| Crystal | Symmetry | Case | Theory | Result |
|---|---|---|---|---|
| Pr₂UN₃ | C2/m, No. 12 | neutral vacant N site (VN), N-rich conditions | r2SCAN+rVV10 | formation energy 4.26 eV |
| ScNi₃As₂ | C2/m, No. 12 | interstitial He (Heᵢ) | r2SCAN meta-GGA | binding energy of one added He atom -2.22 eV; volume that one added He atom takes up 9.6 Å³; change of the cell's net moment with one He atom added 0.00 μB |